formula	system	functional	remark	result
reaction [Co(H<sub>2</sub>O)<sub>6</sub>]²⁺(aq) + Cl⁻(aq) ⇌ [CoCl(H<sub>2</sub>O)<sub>5</sub>]⁺(aq) + H<sub>2</sub>O	-	r2SCAN-D4/SMD//B3LYP-D4 with no outer waters	the same calculation in ωB97M-V/SMD missed its lab check; the method's mean absolute error on like measurements is 8.8 log units	binding constant expressed as log10 K at 25 °C 8.2
reaction of [Fe(H<sub>3</sub>SiO<sub>4</sub>)(H<sub>2</sub>O)<sub>5</sub>]²⁺ with H<sub>3</sub>SiO<sub>4</sub>⁻ in water to give [Fe(H<sub>3</sub>SiO<sub>4</sub>)<sub>2</sub>(H<sub>2</sub>O)<sub>4</sub>]⁺ and H<sub>2</sub>O	ligand, in any protonation state: silicate	ωB97M-V/C-PCM//B3LYP-D4 with no outer waters	the same calculation in ωB97M-V/SMD missed its lab check	binding constant expressed as log10 K at 25 °C 24.6
aqueous equilibrium [Ru(H2O)6]³⁺ + C6H6NO6³⁻ ⇌ [Ru(C6H6NO6)(H2O)2] + 4 H2O	ligand, in any protonation state: nitrilotriacetate	PBE0-D3(BJ)/SMD//B3LYP-D4 with no outer waters	the same calculation in ωB97M-V/SMD missed its lab check; the method's mean absolute error on like measurements is 8.8 log units	binding constant expressed as log10 K at 25 °C 58.0
formation of [NbCl<sub>6</sub>]⁻ from [NbCl<sub>5</sub>(H<sub>2</sub>O)] and Cl⁻ in water with release of H<sub>2</sub>O	-	DLPNO-CCSD(T)/CBS//B3LYP-D4 plus ωB97M-V/SMD solvation with no outer waters	the same calculation in ωB97M-V/SMD missed its lab check; the method's mean absolute error on like measurements is 9.5 log units	binding constant expressed as log10 K at 25 °C 11.8
the aqueous equilibrium [In(H2O)6]³⁺ + H2PO4⁻ ⇌ [In(H2PO4)(H2O)5]²⁺ + H2O	ligand, in any protonation state: phosphate	r2SCAN-D4/SMD//B3LYP-D4 with no outer waters	the same calculation in ωB97M-V/SMD missed its lab check; the method's mean absolute error on like measurements is 8.8 log units	binding constant expressed as log10 K at 25 °C 10.0
conversion of [Pb(NH<sub>3</sub>)(H<sub>2</sub>O)<sub>5</sub>]²⁺ to [Pb(NH<sub>3</sub>)<sub>2</sub>(H<sub>2</sub>O)<sub>2</sub>]²⁺ in water with uptake of one NH<sub>3</sub> and loss of 3 H<sub>2</sub>O	-	r2SCAN-D4/SMD//B3LYP-D4 with 12 explicit outer waters	the same calculation in ωB97M-V/SMD missed its lab check; the method's mean absolute error on like measurements is 1.9 log units	binding constant expressed as log10 K at 25 °C 1.5
reaction of [Ga(H<sub>3</sub>SiO<sub>4</sub>)(H<sub>2</sub>O)<sub>5</sub>]²⁺ with H<sub>3</sub>SiO<sub>4</sub>⁻ in water to give [Ga(H<sub>3</sub>SiO<sub>4</sub>)<sub>2</sub>(H<sub>2</sub>O)<sub>4</sub>]⁺ and H<sub>2</sub>O	ligand, in any protonation state: silicate	ωB97M-V/SMD//B3LYP-D4 with no outer waters	this method missed its lab check; the method's mean absolute error on like measurements is 8.1 log units	binding constant expressed as log10 K at 25 °C 16.7; standard reaction Gibbs energy at 25 °C -95.2 kJ/mol
[Co(CH<sub>2</sub>N<sub>5</sub>)(H<sub>2</sub>O)<sub>5</sub>]⁺(aq) + CH<sub>2</sub>N<sub>5</sub>⁻(aq) ⇌ [Co(CH<sub>2</sub>N<sub>5</sub>)<sub>2</sub>(H<sub>2</sub>O)<sub>4</sub>](aq) + H<sub>2</sub>O	ligand, in any protonation state: 5-aminotetrazolate	r2SCAN-D4/SMD//B3LYP-D4 with no outer waters	the same calculation in ωB97M-V/SMD missed its lab check; the method's mean absolute error on like measurements is 8.8 log units	binding constant expressed as log10 K at 25 °C 5.3
the aqueous equilibrium [Bi(H2O2)(OH)(H2O)4]²⁺ + HO2⁻ ⇌ [Bi(HO2)2(H2O)4]⁺ + H2O	ligand, in any protonation state: peroxide	PBE0-D3(BJ)/SMD//B3LYP-D4 with no outer waters	the same calculation in ωB97M-V/SMD missed its lab check; the method's mean absolute error on like measurements is 8.8 log units	binding constant expressed as log10 K at 25 °C 17.9
reaction [Ga(H<sub>2</sub>O)<sub>6</sub>]³⁺ + H<sub>2</sub>PO<sub>4</sub>⁻ ⇌ [Ga(H<sub>2</sub>PO<sub>4</sub>)(H<sub>2</sub>O)<sub>5</sub>]²⁺ + H<sub>2</sub>O in aqueous solution	ligand, in any protonation state: phosphate	r2SCAN-D4/SMD//B3LYP-D4 with 12 explicit outer waters	the same calculation in ωB97M-V/SMD missed its lab check; the method's mean absolute error on like measurements is 1.9 log units	binding constant expressed as log10 K at 25 °C 2.5
[TaF<sub>5</sub>(H<sub>2</sub>O)<sub>2</sub>](aq) + F⁻(aq) ⇌ [TaF<sub>6</sub>]⁻(aq) + 2 H<sub>2</sub>O	-	DLPNO-CCSD(T)/CBS//B3LYP-D4 plus ωB97M-V/SMD solvation with no outer waters	the same calculation in ωB97M-V/SMD missed its lab check; the method's mean absolute error on like measurements is 9.5 log units	binding constant expressed as log10 K at 25 °C 32.1
the aqueous equilibrium [Ga(H2O)6]³⁺ + NO2⁻ ⇌ [Ga(NO2)(H2O)5]²⁺ + H2O	ligand, in any protonation state: nitrite	DLPNO-CCSD(T)/CBS//B3LYP-D4 plus ωB97M-V/SMD solvation with no outer waters	the same calculation in ωB97M-V/SMD missed its lab check; the method's mean absolute error on like measurements is 9.5 log units	binding constant expressed as log10 K at 25 °C 9.1
[Bi(H<sub>2</sub>O)<sub>8</sub>]3+ + HO<sub>2</sub>- = [Bi(H<sub>2</sub>O<sub>2</sub>)(OH)(H<sub>2</sub>O)<sub>4</sub>]2+ + 3 H<sub>2</sub>O (aqueous)	ligand, in any protonation state: peroxide	r2SCAN-D4/SMD//B3LYP-D4 with 12 explicit outer waters	the same calculation in ωB97M-V/SMD missed its lab check; the method's mean absolute error on like measurements is 1.9 log units	binding constant expressed as log10 K at 25 °C 5.6
aqueous equilibrium [GeCl4(H2O)] + Cl⁻ ⇌ [GeCl5(H2O)]⁻	-	r2SCAN-D4/SMD//B3LYP-D4 with 12 explicit outer waters	the same calculation in ωB97M-V/SMD missed its lab check; the method's mean absolute error on like measurements is 1.9 log units; a species often fell apart among outer waters	binding constant expressed as log10 K at 25 °C -0.6
aqueous-phase conversion of [La(H<sub>2</sub>O)<sub>9</sub>]³⁺ to [La(C<sub>6</sub>H<sub>4</sub>O<sub>2</sub>)(H<sub>2</sub>O)<sub>7</sub>]⁺ by uptake of C<sub>6</sub>H<sub>4</sub>O<sub>2</sub>²⁻ and loss of 2 H<sub>2</sub>O	ligand, in any protonation state: catecholate	ωB97M-V/SMD//B3LYP-D4 with no outer waters	this method missed its lab check; the method's mean absolute error on like measurements is 8.1 log units	binding constant expressed as log10 K at 25 °C 19.9; standard reaction Gibbs energy at 25 °C -113.6 kJ/mol
reaction of [Co(H<sub>2</sub>O)<sub>6</sub>]²⁺ with CN⁻ in water to give [Co(CN)(H<sub>2</sub>O)<sub>5</sub>]⁺ and H<sub>2</sub>O	ligand, in any protonation state: cyanide	PBE0-D3(BJ)/SMD//B3LYP-D4 with no outer waters	the same calculation in ωB97M-V/SMD missed its lab check; the method's mean absolute error on like measurements is 8.8 log units	binding constant expressed as log10 K at 25 °C 11.6